We ran DFT (LDA) on InAlPBi (No. 17) and found that its formation energy per atom is -0.09 eV/atom.
When Cu2InGaO4 (No. 10) is calculated with DFT (PBEsol), the formation energy per atom is -1.27 eV/atom.
We ran DFT (r2SCAN) on AgScZr2 (No. 25) and found that its formation energy per atom is -0.09 eV/atom.
When Ir2Si (No. 225) is calculated with DFT (LDA), the formation energy per atom is -0.47 eV/atom.